According to DFT-r2SCAN, B3P2Sb (Imm2) (+1.2% uniaxial strain along [100]) has an average volume per atom of 13.6 Å3/atom.
According to DFT-PBEsol, C5Si3 (Cm, monoclinic) has an average volume per atom of 9.1 Å3/atom.
At the AM05 level, fcc Pd (+1.2% uniaxial strain along [110]) shows a mean density of states in a window of roughly ±0.2 eV centred on EF of 2.197 states/eV per atom, a Fermi velocity averaged over the Fermi surface of 2.972 10⁵ m/s, a direction-averaged Drude plasma frequency of 7.487 eV, a ρ × λ (directional average) of 4.037 10⁻¹⁶ Ω m², an E_strain of 0.941 meV per atom and a uniaxial stress (tension positive) of 1.620 GPa. As measured, unstrained Pd (Fm-3m) has a plasma energy of 6.5 eV (crystalline, Drude fit).
According to DFT-HSE06, MoTa2Zr (P4/mmm, tetragonal) has a bulk modulus B of 164 GPa.
According to DFT-HSE06, Al2As2GaP (I-4m2, tetragonal) has a calculated minimum direct band gap of 2.201 eV.
At the EV93 level, Al2MgSe4 (I-42m, tetragonal) (remark: doubtful) shows a harmonic mean of the directional hole effective masses of 1.062 m_e.
According to DFT-r2SCAN, GaGeIr2Sr2 (P4mm, tetragonal) has a ρλ figure of merit for c-axis transport of 22.14 10⁻¹⁶ Ω m².
At the rev-vdW-DF2 level, B4BiP2Sb (P-4m2, tetragonal) (remark: without LO-TO splitting) shows an ω_max(Γ) of 681 cm^-1.
At the PET-OMAD-S (machine-learned potential) level, Cd5SSeTe3 (R3m, rhombohedral) (-1.6% uniaxial strain along [0001]) shows a frequency of the lowest Γ-point optical mode (negative values denote imaginary frequencies) of 20.16 cm^-1.
According to DFT-PBEsol, BeSTe2Zn2 (Imm2, orthorhombic) (remark: doubtful) has an average high-frequency dielectric constant of 7.877 and an isotropically averaged refractive index n(λ → ∞) of 2.807.
According to DFT-PBEsol, Cu2MnS3SiTe (Cm, monoclinic) (remark: not the ground state) has a maximum site-projected spin moment of 4.053 Bohr magnetons.
At the r2SCAN+D3(BJ)-ATM+SOC level, AlBaGaSe4 (P4/nbm, tetragonal) (+0.75% biaxial strain in the (001) plane) shows a calculated minimum direct band gap of 2.567 eV.
According to PBEsol+DMFT, CGaMo2 MAX phase has a largest persistent d-electron local moment in the paramagnet of 0.088 Bohr magnetons, a maximum instantaneous local moment of a d shell of 1.748 Bohr magnetons and a quasiparticle mass enhancement of 1.099.
At the r2SCAN+D3(BJ) level, Hg3Se2Te (P3m1, trigonal) (remark: doubtful: it includes the strain energy of another functional's geometry) shows an enthalpy of formation of -0.23 eV atom⁻¹.
According to RPA@r2SCAN, IrNi2PtSi2 (P4mm, tetragonal) has an enthalpy of formation of -0.51 eV atom⁻¹.
According to DFT-PBEsol, K2HgBrCl3 (Cm) has a bulk modulus B of 17 GPa.